Task: estimate the DD-PBE0 on HSE06 geometries result for Cl on O's site next to Sc on Zr's site in monoclinic ZrO2 in P21/c (charge +1, spin 1/2, on the O site with 3 Zr at a mean 2.09 Å, about C1 symmetry, nucleus: Zr with 6 O at 2.03 to 2.28 Å and 1 Cl at 2.54 Å, 4.92 Å from the atom with the most spin) (remark: this charge is never the stable one).
Answer: ⁹¹Zr quadrupole coupling constant C<sub>Q</sub> -38.5 MHz and Voronoi spin population of the atom 0.015 electrons